PbTiO3 (perovskite, 8 f.u. cell, 1 Zr in place of Ti), stress-free, space group P4mm, pseudocubic axes a ≤ b ≤ c, single domain at 0 K and fixed strain by PBEsol (remark: the same calculation in r2SCAN+rVV10 missed its lab check; functionals give different forms of the perovskite cell; the cell is polar, so this may be a frozen ferroelectric's response) => secant permittivity along b between ±1 MV/cm 114, field-induced polarization along b at 1 MV/cm 10.01 μC/cm², energy-storage density W at E = 1 MV/cm (E ∥ b) 4.95 J/cm³
O-decorated V_N near the interface between Al2O3 and GaN(0001), 0.9 Å into the GaN from interface 2, the N face, (000-1), of GaN against Al2O3 by r2SCAN (remark: one site in one model; not checked against measurements) => defect passivation energy with a reservoir of O2 molecules and a mid-gap Fermi level in GaN (negative for an exothermic reaction) -5.08 eV, passivation reaction energy (negative if exothermic) from H2O, releasing H2 (Fermi level at mid-gap of GaN) -2.59 eV
zinc-blende Si0.5Ge0.5, (Va_Si–Sn_Ge) defect complex, an ordered alloy, charge -1, spin 1/2, about Cs symmetry, nucleus: Ge with 3 Si at 2.39 to 2.45 Å and 1 Sn at 3.02 Å, with the most spin, mean of 2 alike by HSE06 (remark: sensitive to the k-mesh; the isotropic part lacks core polarization) => isotropic ⁷³Ge hyperfine constant -90.3 MHz, ⁷³Ge dipolar hyperfine constant T (A∥ = a_iso + 2T) -9.73 MHz
ordered Hf0.5Zr0.5O2 (Pc, #7), (W_Hf–C_O) defect complex, an ordered alloy, in its lowest form at each charge by DD-r2SCAN (remark: its two charges lie on unlike sites or axes; not checked against measurements) => (0/-) CTL above the VBM 4.53 eV, pressure coefficient of ε(0/-1) − EV 27 meV/GPa, pressure coefficient of the (0/-1) transition level relative to the conduction band, as depth below the CBM -14 meV/GPa